r²SCAN gives a (10-14)-oriented hexagonal ScCuSb surface (P-6m2, hexagonal) (remark: perhaps lowered by a distortion) a surface energy of 1.1 J/m².
r²SCAN predicts that a (0001)-oriented rhombohedral LiScO<sub>2</sub> surface (R-3m, rhombohedral) has a surface energy of 0.9 J/m².
r²SCAN gives a (010)-oriented monoclinic SnSi<sub>9</sub> surface (C2/m, monoclinic) a surface energy of 1.3 J/m².
r²SCAN predicts that a (001)-oriented orthorhombic LaNiSn<sub>2</sub> surface (Cmcm, orthorhombic) (ISPIN = 1) has a surface energy of 0.9 J/m².
r²SCAN gives a (001)-oriented tetragonal NaBiSe<sub>2</sub> surface (P4<sub>1</sub>2<sub>1</sub>2, tetragonal) a surface energy of 0.3 J/m².
r2SCAN+U+rVV10 predicts that a (001)-oriented orthorhombic Y<sub>2</sub>Cu<sub>2</sub>O<sub>5</sub> surface (Pna2<sub>1</sub>, orthorhombic) has a surface energy of 1.3 J/m².
r²SCAN predicts that a (115)-oriented tetragonal Ca<sub>2</sub>MgPd<sub>13</sub>Si<sub>2</sub> surface (P4/mmm, tetragonal) has a surface energy of 1.4 J/m².
r²SCAN gives the (21-1) surface of FeGeSi30 (P1) (no spin) (remark: may be polar) a surface energy of 1.5 J/m².